Simulation summary

- perovskite KO3Ta, +2.4% [001] uniaxial strain: GW (G0W0 from PBE) calculated band gap 3.31 eV; vs measured: unstrained KO3Ta (perovskite, Pm-3m): band gap = 3.5 eV
- ZnBiP (I212121): r²SCAN+SOC calculated band gap 0.00 eV
- BiSSbTe2 (Cm, No. 8), -2% [010] uniaxial strain: rVV10 energy relative to the unstrained cell 2.243 meV/atom, uniaxial stress, positive in tension -1.130 GPa
- Fe (Fm-3m, No. 225), at a pressure of 5 GPa: TPSS (remark: doubtful) density of states within about 0.2 eV of the Fermi level 1.607 states/eV per atom, mean Fermi velocity 3.778 10⁵ m/s
- MgLi5 (P-62m): DFT (PBEsol) lowest optical phonon at the zone centre (negative if imaginary) 124.5 cm⁻¹
- Se6Ti2Zr (P-3m1, No. 164), uniaxial [1-100] strain of -3.6%, laterally clamped: HSE06+D3(BJ) density of states within about 0.2 eV of the Fermi level 0.114 states/eV per atom, energy relative to the unstrained cell 11.49 meV/atom, uniaxial stress, positive in tension -4.851 GPa
- Cd2PSb3Si2 (C2, No. 5): r2SCAN meta-GGA mean electron mass 0.09 m_e
- BeHg3Te4 (P-4m2, No. 115): DFT (PBEsol) energy of formation -0.15 eV/atom
- Ni4W (I4/m, No. 87), -2.4% [110] uniaxial strain: DFT (PBEsol) lowest optical phonon at the zone centre (negative if imaginary) 182.0 cm⁻¹
- CrRh4CuGa2 (P4/mmm): HSE06 hybrid DFT volume 13.3 Å³/atom
- Ga5As3Se3 (Pmm2): DFT (PBEsol) transverse speed of sound in a polycrystal 2.297 km/s, elastic Debye temperature 264.5 K
- MnSb2 (I4/mcm, No. 140): HSEsol volume 22.1 Å³/atom
- Ag2MgSiTe4 (I-42m, No. 121), biaxially strained by -3% in the (100) plane, cell otherwise fixed: r2SCAN meta-GGA energy relative to the unstrained cell 17.58 meV/atom, mean in-plane stress, positive in tension -3.203 GPa
- CaSnTe2 (P4/mmm, No. 123): r2SCAN meta-GGA lowest optical phonon at the zone centre (negative if imaginary) -40.41 cm⁻¹
- GeLaPTe2Y3 (Pm, No. 6): DFT (PBEsol) density of states within about 0.4 eV of the Fermi level 0.292 states/eV per atom, highest zone-centre vibration of the computed cell 270.9 cm⁻¹, energy of mixing from La4GePTe2 and Y4GePTe2 in the P2/m structure 5.099 meV/atom
- Nb2Ni (I4/mcm, No. 140), biaxially strained by +2.4% in the (100) plane, cell otherwise fixed: DFT-LDA calculated band gap 0.00 eV